Simulation summary

## bare Ru(0001), reaction SiH2(NEt2)2 → SiH(NEt2)2* + H* (SiH2(NEt2)2 = bis(diethylamino)silane) at a full inhibitor layer of butanethiol (bound by BuSH → C4H9S* + ½ H2; 5.7 per nm²), 1.57 nm² cell, gas at 10 Pa
transition-state theory on r²SCAN+rVV10 results
remark: not checked against measurements; a surface atom is drawn up, over an unknown barrier; from a constrained structure, not a true saddle; the inhibitors move aside, over an unknown barrier; with estimated vibrations
log10 of the prefactor of the reaction from the adsorbed state in s⁻¹ (250 °C): 11.4
log10 of the rate constant of the reaction from the adsorbed state in s⁻¹ (250 °C): -45.2